* α-quartz SiO2(0001) with 9.7 geminal silanols per nm² and an OH-for-F exchange density of 6.3 nm⁻², one impact of a neutral 50 eV Ar atom, perpendicular impact, aimed 0.42 Å laterally from a surface F at the very top and 1.70 Å from a H atom 0.1 Å beneath the top, 0 K slab: r2SCAN molecular dynamics (remark: not checked against measurements; a longer run might end differently; one trajectory, not a mean) count of broken slab bonds among the remaining atoms after relaxation 0.00, number of bonds formed in the slab between the remaining atoms after relaxation 0.00
* β-Si3N4 (0001) face with 6.0 NH2/nm² plus 6.0 NH/nm², after 6.0/nm² of the NH2 were swapped for Cl, one impact of a neutral 50 eV Ar atom, incident along the surface normal, aim point 0.1 Å from the topmost Si, trajectory 1.00 Å from Cl (1.7 Å above the top) and 0.10 Å from Si (0.1 Å below the top), T = 0 K: r2SCAN molecular dynamics (remark: not checked against measurements; an atom too slow to escape was removed all the same; one trajectory, not a mean) count of broken slab bonds among the remaining atoms after relaxation 0.00
* clean monoclinic HfO2(-111) surface, one impact of a neutral 25 eV Xe atom, normal incidence, impact line 0.80 Å from an O atom 1.2 Å below the top and 1.59 Å from a Hf atom 1.2 Å below the top, slab at 0 K: r2SCAN molecular dynamics (remark: not checked against measurements; one trajectory, not a mean) number of broken bonds remaining in the slab 0.00
* bare TiN(100), one impact of a neutral 35 eV Ar atom, incident along the normal, aimed at a point 0.1 Å from the highest Ti atom, on a line that passes 0.10 Å from Ti 0.2 Å below the top and 0.10 Å from N 2.2 Å below the top, slab at 0 K: r2SCAN molecular dynamics (remark: not checked against measurements; one trajectory, not a mean) number of broken bonds remaining in the slab 0.00
* bare (100) face of Si with tilted dimers in p(2×2) periodicity, one impact of a neutral 25 eV Kr atom, launched straight down at a 0 K slab, toward a spot 0.1 Å from the highest Si atom, on a line 0.10 Å from a top Si and 1.82 Å from another Si 1.4 Å below the top: r2SCAN molecular dynamics (remark: not checked against measurements; not converged with the k-mesh; one trajectory, not a mean) count of broken slab bonds among the remaining atoms after relaxation 3, number of bonds formed in the slab between the remaining atoms after relaxation 9
* bare MgO(100), one impact of a neutral 15 eV Ar atom, incident along the normal, aimed at a point 0.1 Å from the highest atom, which is O, on a line that passes 0.09 Å from O at the top and 0.10 Å from Mg 2.1 Å below the top, slab at 0 K: r2SCAN molecular dynamics (remark: not checked against measurements; one trajectory, not a mean) number of broken bonds remaining in the slab 0.00